DFT results

| formula | system | method | remark | thermochemical threshold energy at 0 K [eV] |
|---|---|---|---|---|
| electron-induced loss of a singly charged fluorine cation from gas-phase CoF(CO) leaving neutral Co(CO) and 2 free electrons | - | r2SCAN-D4//ωB97X-D3(BJ) | not checked against measurements | 23.10 |
| gas-phase ion-pair formation e⁻ + Nb(NtBu)Cl3 → Nb(NtBu)Cl2⁺ + Cl⁻ + e⁻ | - | r2SCAN-D4//ωB97X-D3(BJ) | not checked against measurements | 8.58 |
| gas-phase ion-pair formation e⁻ + SnCl4(NCMe) → SnCl4⁻ + MeCN⁺ + e⁻ | NCMe: acetonitrile | r2SCAN-D4//ωB97X-D3(BJ) | not checked against measurements | 9.39 |
| CO⁺ + YCl3 + 2e⁻ fragmentation channel of gas-phase YCl3(CO) under electron impact | - | r2SCAN-D4//ωB97X-D3(BJ) | not checked against measurements | 14.47 |
| the gas-phase dissociative ionization e⁻ + MnO2Cl → MnOCl + O⁺ + 2 e⁻ | - | B2GP-PLYP-D3(BJ)//ωB97X-D3(BJ) | not checked against measurements; a ground state's spin is unsure; spin-contaminated | 17.63 |
| gas-phase dissociative electron attachment e⁻ + ScCl3(NCMe) → ScCl2(NCMe) + Cl⁻ | NCMe: acetonitrile | B2GP-PLYP-D3(BJ)//ωB97X-D3(BJ) | not checked against measurements | 1.60 |
| gas-phase dissociative ionization e⁻ + GeEtCl → GeCl + C2H5⁺ + 2 e⁻ | - | B2GP-PLYP-D3(BJ)//ωB97X-D3(BJ) | not checked against measurements | 10.62 |
| the gas-phase dissociative ionization e⁻ + TaCl4(OPh) → TaCl3(OPh) + Cl⁺ + 2 e⁻ | - | ωB97M-V//ωB97X-D3(BJ) | not checked against measurements | 16.79 |